Computed values

[r2SCAN+U+rVV10] Ni4MnRe2As4TeO26 in P-1: theoretical energy gap = 2.70 eV
[r2SCAN+rVV10] Sr7Zn5Si5 in P-6m2: theoretical energy gap = 0.00 eV
[DD-r2SCANH with spin-orbit coupling] Zn2Cd2PSeSBr in P2221, no. 17: theoretical energy gap = 2.43 eV
[r2SCAN+rVV10] Ga5O6N in C2/m: theoretical energy gap = 2.54 eV
[HSE06] NdPrF6 in P321, no. 150 (remark: 4f levels left out): theoretical energy gap = 9.93 eV
[HSE06] Mg4Ca5N6 in C2/m, no. 12: theoretical energy gap = 3.07 eV
[HSE06] sodium tetrasilicate in P-1, no. 2: theoretical energy gap = 6.38 eV
[HSE06] Pb5O8 in C2/m, no. 12: theoretical energy gap = 2.16 eV
[HSE06] Ta2BiAg3Cs6Te12 in C2/c, no. 15: theoretical energy gap = 0.75 eV
[r2SCAN] UNa2SiO6 in P-1, no. 2: theoretical energy gap = 2.24 eV
[GW (G0W0@r2SCAN)] SnBa3Si3Se in Cc, no. 9, start: r²SCAN: theoretical energy gap = 1.30 eV
[DD-RSH-CAM with spin-orbit coupling] Sn2Ca2Li2Te5 in P-3m1, no. 164: theoretical energy gap = 1.61 eV
[HSE06] AlGaK2O4 in C2, no. 5: theoretical energy gap = 4.95 eV
[r2SCAN] Ti6In2N7 in P63/mmc, no. 194: theoretical energy gap = 0.00 eV
[HSE06] BeCN2 in Cmc21, no. 36: theoretical energy gap = 1.98 eV
[r2SCAN] NiHfAs in R3m, no. 160: theoretical energy gap = 0.00 eV